First-principles data

According to r²SCAN+rVV10, hexagonal VP (10-10)/cubic ZnSe (110) (remark: this method failed a lab check: work of separation) has a work per unit area to separate the interface into two free surfaces of 0.563 J/m2. At the r²SCAN+rVV10 level, fcc Th (111)/hexagonal Nb2GaC (0001) shows a work per unit area to separate the interface into two free surfaces of 3.37 J/m2, a shortest distance across the interface of 2.96 angstrom and a contact potential Vc of -1.18 eV. At the r²SCAN+rVV10 level, body-centered tetragonal In (110)/orthorhombic Pt3Ge2 (101) shows a work per unit area to separate the interface into two free surfaces of 1.92 J/m2, a shortest distance across the interface of 2.68 angstrom and a contact potential Vc of -1.11 eV. According to r²SCAN+rVV10, tetragonal BaMoO4 (112)/orthorhombic Sb2S3 (101), fit 3 has a work per unit area to separate the interface into two free surfaces of 0.404 J/m2, a shortest distance across the interface of 2.04 angstrom and a potential step due to the interface dipole of -0.489 eV. At the r²SCAN+rVV10 level, rhombohedral Ge4As2Te7 (0001)/4H-CdBr2 (0001) [4H polytype] shows a work per unit area to separate the interface into two free surfaces of 0.254 J/m2, a shortest distance across the interface of 3.99 angstrom and a potential step due to the interface dipole of 0.0528 eV. According to r²SCAN+rVV10, WC-type MoP (10-11)/hexagonal Si3N4 (10-10) (remark: this method failed a lab check: work of separation) has a work per unit area to separate the interface into two free surfaces of 2.38 J/m2. According to r²SCAN+rVV10, bilayer FeCl3 has an energy per unit area required to separate the layers of 0.191 J/m2, a shear-mode force constant per unit area of 10.3 GPa/nm and an interlayer gap measured between outermost atom centers of 3.08 angstrom. At the r²SCAN+rVV10 level, Fm-3m CaSe(100) on Pm-3m BaZrO3(100) shows a work per unit area to separate the interface into two free surfaces of 1.35 J/m2, a shortest distance across the interface of 2.71 angstrom and a potential step due to the interface dipole of 0.866 eV. At the r²SCAN+rVV10 level, cubic ScPtSb (110)/cubic GaP (110) shows a work per unit area to separate the interface into two free surfaces of 1.30 J/m2, a shortest distance across the interface of 2.42 angstrom and a potential step due to the interface dipole of -0.533 eV. At the r²SCAN+rVV10 level, rhombohedral InF3 (01-12)/hexagonal WSe2 (0001) shows a work per unit area to separate the interface into two free surfaces of 0.307 J/m2, a shortest distance across the interface of 2.99 angstrom and a potential step due to the interface dipole of 0.228 eV. According to r²SCAN+rVV10, cubic Mg2Sn (110)/orthorhombic LaScO3 (001) has a work per unit area to separate the interface into two free surfaces of 1.49 J/m2, a shortest distance across the interface of 1.96 angstrom and a potential step due to the interface dipole of 1.49 eV. At the r²SCAN+rVV10 level, cubic Ar (100)/tetragonal ZnP2 (001) shows a work per unit area to separate the interface into two free surfaces of 0.152 J/m2, a shortest distance across the interface of 3.18 angstrom and a potential step due to the interface dipole of -0.337 eV. According to r²SCAN+rVV10, hexagonal YCuO2 (11-20)/cubic InP (100) has a work per unit area to separate the interface into two free surfaces of 1.14 J/m2, a shortest distance across the interface of 2.20 angstrom and a potential step due to the interface dipole of -1.43 eV. According to r²SCAN+rVV10, spinel ZnRh2O4 (100)/cubic Si (100) has a work per unit area to separate the interface into two free surfaces of 3.85 J/m2, a shortest distance across the interface of 1.64 angstrom and a potential step due to the interface dipole of -0.0820 eV. According to r²SCAN+rVV10, tetragonal Co2B (110)/cubic TiN (100) has a work per unit area to separate the interface into two free surfaces of 2.97 J/m2, a shortest distance across the interface of 1.94 angstrom and a contact potential Vc of 1.99 eV. At the r²SCAN+rVV10 level, MAX-phase Ti2AlN (0001)/tetragonal GeO2 (100), fit 3 (remark: this method failed a lab check: work of separation) shows a work per unit area to separate the interface into two free surfaces of 4.86 J/m2. At the r²SCAN+rVV10 level, tetragonal NbPd3 (001)/cubic LaN (100) (remark: this method failed a lab check: work of separation) shows a work per unit area to separate the interface into two free surfaces of 3.02 J/m2. At the r²SCAN+rVV10 level, F-43m TiCoSb(110) on R-3m BaGeF6(01-12) shows a work per unit area to separate the interface into two free surfaces of 0.631 J/m2, a shortest distance across the interface of 2.05 angstrom and a potential step due to the interface dipole of 0.690 eV. According to r²SCAN+rVV10, monoclinic Cu2SiS3 (010)/cubic Si (100) has a work per unit area to separate the interface into two free surfaces of 1.22 J/m2, a shortest distance across the interface of 2.17 angstrom and a potential step due to the interface dipole of 0.444 eV. At the r²SCAN+rVV10 level, zinc-blende BeTe (100)/cubic BaSnO3 (100), fit 3 shows a work per unit area to separate the interface into two free surfaces of 2.19 J/m2, a shortest distance across the interface of 1.57 angstrom and a potential step due to the interface dipole of 1.53 eV. According to r²SCAN+rVV10, cubic Sc3InN (111)/orthorhombic Zr3N4 (100) (remark: this method failed a lab check: work of separation) has a work per unit area to separate the interface into two free surfaces of 2.76 J/m2. According to r²SCAN+rVV10, trigonal La2O2S (01-11)/PbFCl-type LaSF (101), fit 2 has a work per unit area to separate the interface into two free surfaces of 1.24 J/m2, a shortest distance across the interface of 2.43 angstrom and a potential step due to the interface dipole of -1.39 eV. At the r²SCAN+rVV10 level, I4/m Ti5Se4(100) on P63mc AlN(10-10), fit 2 (remark: this method failed a lab check: work of separation) shows a work per unit area to separate the interface into two free surfaces of 0.787 J/m2. At the r²SCAN+rVV10 level, P-31m BaSb2O6(10-11) on Fd-3m Si(110), fit 2 shows a work per unit area to separate the interface into two free surfaces of 2.03 J/m2, a shortest distance across the interface of 1.63 angstrom and a potential step due to the interface dipole of -0.718 eV. According to r²SCAN+rVV10, Pm-3m ThTe(110) on F-43m AlP(110) (remark: this method failed a lab check: work of separation) has a work per unit area to separate the interface into two free surfaces of 1.51 J/m2. At the r²SCAN+rVV10 level, C2/m Nb2Se(001) on P-3m1 BaMg2As2(10-11) (remark: this method failed a lab check: work of separation) shows a work per unit area to separate the interface into two free surfaces of 0.732 J/m2. At the r²SCAN+rVV10 level, Fm-3m Pt(100) on I4/mmm Y2BiO2(001), fit 3 shows a work per unit area to separate the interface into two free surfaces of 4.09 J/m2, a shortest distance across the interface of 2.76 angstrom and a contact potential Vc of 1.77 eV. According to r²SCAN+rVV10, B2 YAg (110)/orthorhombic LaYO3 (001) (remark: this method failed a lab check: work of separation) has a work per unit area to separate the interface into two free surfaces of 2.05 J/m2. According to r²SCAN+rVV10, the Re (0001)–TaN-terminated ε-Fe2N-type Ta2N (10−11) interface has a reversible work per unit area to separate the interface into two free surfaces of 3.59 J/m2, a work of adhesion (capped at twice the metal surface energy) of 3.59 J/m2, a contact angle θ of 83.2 deg and an interfacial spacing d of 2.11 angstrom. At the r²SCAN+rVV10 level, cubic SrSe (100)/monoclinic ScNbO4 (010) shows a work per unit area to separate the interface into two free surfaces of 0.570 J/m2, a shortest distance across the interface of 2.57 angstrom and a potential step due to the interface dipole of -0.157 eV. According to r²SCAN+rVV10, orthorhombic CaZrO3 (100)/tetragonal SnO2 (100), fit 2 has a work per unit area to separate the interface into two free surfaces of 2.10 J/m2, a shortest distance across the interface of 2.00 angstrom and a potential step due to the interface dipole of -1.79 eV. At the r²SCAN+rVV10 level, rock-salt ErAs (100)/cubic TaN (100), fit 2 shows a work per unit area to separate the interface into two free surfaces of 1.40 J/m2, a shortest distance across the interface of 2.40 angstrom and a contact potential Vc of 0.999 eV.